Computed values

| Formula | System | Method | Remark | Result |
|---|---|---|---|---|
| the aqueous cleavage of the Ge-Si bond of Ge(OSiH3)2(SiH3)-SiH3 (a cluster model of SiGe under its native oxide) by HF | 3 further explicit waters, etchant at 1 mol/L, an alternative to the lowest path found, direct path with no adduct | PBE0-D3(BJ)/SMD//B3LYP-D4 | this method missed its lab check; ωB97M-V's barriers for Ge and SiGe are far above those from measured etch rates | ΔG‡ at 25 °C (maximum rise in G from the reactants or any prior minimum) 154.3 kJ/mol |
| aqueous GeH<sub>2</sub>(SiH<sub>3</sub>)-SiH<sub>3</sub> + H<sub>3</sub>PO<sub>4</sub> reaction (Ge–Si cleavage, SiGe cluster model) | microsolvated by 3 additional H2O, c(etchant) = 1 mol/L, direct path without an adduct | r²SCAN-D4/SMD//B3LYP-D4 | this method missed its lab check; ωB97M-V's barriers for Ge and SiGe are far above those from measured etch rates | ΔG‡ at 25 °C (maximum rise in G from the reactants or any prior minimum) 175.5 kJ/mol; log10(k<sub>Eyring</sub>/s⁻¹) per bond at 25 °C with 1 mol/L etchant -18.0 |